PET-MAD-S 1.6 (machine-learned potential) gives rock-salt PbSe (Fm-3m, cubic) ((001) plane strained biaxially by -2.4%, remaining dimensions unchanged) an E_strain of 14.63 meV per atom and an average in-plane normal stress (+ tensile, − compressive) of -3.571 GPa. PET-MAD-S 1.6 (machine-learned potential) predicts that TiP-type ZrAs (P6_3/mmc, hexagonal) ((0001) plane strained biaxially by +2%, remaining dimensions unchanged) has an E_strain of 11.61 meV per atom and an average in-plane normal stress (+ tensile, − compressive) of 4.391 GPa. optB88-vdW gives SnSi3 (P-4m2, tetragonal) (+0.75% (001) biaxial strain) an E_strain of 1.088 meV per atom and an average in-plane normal stress (+ tensile, − compressive) of 0.915 GPa. PBEsol gives cubic ZnSe (+2% (111) biaxial strain) an E_strain of 6.483 meV per atom and an average in-plane normal stress (+ tensile, − compressive) of 2.490 GPa. MACE-MPA-0 (machine-learned potential) predicts that zinc-blende AlAs (-1.5% (001) biaxial strain) has an E_strain of 3.271 meV per atom and an average in-plane normal stress (+ tensile, − compressive) of -1.495 GPa. GFN1-xTB (tight binding) predicts that zinc-blende BP (-1.5% uniaxial strain parallel to [110]) has an E_strain of 2.836 meV per atom and a uniaxial tensile stress (negative in compression) of -5.138 GPa. PBE gives rhombohedral KNbO3 ((0001) plane strained biaxially by -2.25%, remaining dimensions unchanged) an E_strain of 13.82 meV per atom and an average in-plane normal stress (+ tensile, − compressive) of -8.020 GPa. PBE gives K2Te (Fm-3m) (-1% biaxial strain in the (001) plane) an E_strain of 0.756 meV per atom and an average in-plane normal stress (+ tensile, − compressive) of -0.268 GPa.